CGeSi4 (P3m1) was studied in DFT-PBEsol, where its Debye temperature Θ<sub>D</sub> from the average sound velocity equals 520.8 K.
Within r²SCAN+D3(BJ)-ATM, SnBi<sub>2</sub>ZnO<sub>6</sub> (R3) is found to have a ΔE<sub>f</sub> of -1.52 eV atom⁻¹.
Within LDA+U, TiSrLi<sub>2</sub>O<sub>4</sub> (I-42m) is found to have a B<sub>0</sub> of 98 GPa.
Ni<sub>2</sub>Sc<sub>2</sub>Si (Immm) ((001) biaxial strain, ε<sub>∥</sub> = -2.25%, ε<sub>⊥</sub> = 0) was studied in DFT-PBEsol, where its mean density of states in a window of roughly ±0.2 eV centred on E<sub>F</sub> equals 0.808 states/eV per atom, its total energy per atom referenced to zero strain equals 17.56 meV atom⁻¹ and its average of the two in-plane principal stresses (tension taken as positive) equals -8.777 GPa.